| Crystal | Space group | System | Functional | Remark | Result |
|---|---|---|---|---|---|
| Na2Sb2STe2Se | P1 | - | PET-OMAD-S (machine-learned potential) | - | lowest ω_opt(Γ) (< 0 if imaginary) 37.46 cm⁻¹ |
| RhAuF4 | Cmmm | - | HSE06+D3(BJ) | - | lowest ω_opt(Γ) (< 0 if imaginary) -50.24 cm⁻¹ |
| RhNaS2 | R-3m | - | HISS | - | lowest ω_opt(Γ) (< 0 if imaginary) 127.4 cm⁻¹ |
| Zr4RuCu | Cmmm | +1% biaxial strain in the (100) plane | PBEsol | - | lowest ω_opt(Γ) (< 0 if imaginary) 88.42 cm⁻¹ |
| IrSbP | P21/c | -1.5% biaxial strain in the (001) plane | PBEsol | - | lowest ω_opt(Γ) (< 0 if imaginary) 98.53 cm⁻¹ |
| Ga2Sc2LuN5 | R-3m | - | r2SCAN | - | lowest ω_opt(Γ) (< 0 if imaginary) 69.05 cm⁻¹; κ_L (⊥ c, 300 K) 6.141 W/(m K) |
| HfIn4O8 | C2/m | - | HSE06 | - | lowest ω_opt(Γ) (< 0 if imaginary) 66.11 cm⁻¹ |
| Mo2N | P6_3/mmc | - | r2SCAN | - | lowest ω_opt(Γ) (< 0 if imaginary) -25.98 cm⁻¹ |
| MnNbTa | Imma | - | r2SCAN | doubtful | lowest ω_opt(Γ) (< 0 if imaginary) 88.16 cm⁻¹ |
| Ba2TaO4 | I4/mmm | at 6 GPa | r2SCAN | - | lowest ω_opt(Γ) (< 0 if imaginary) 99.52 cm⁻¹ |
| Zn3Mg2Se4Te | R3m | uniaxial strain ∥ [1-100]: -3.6% | r2SCAN | - | lowest ω_opt(Γ) (< 0 if imaginary) 26.24 cm⁻¹ |
| CuYP | P-6m2 | - | HISS | - | lowest ω_opt(Γ) (< 0 if imaginary) 148.8 cm⁻¹ |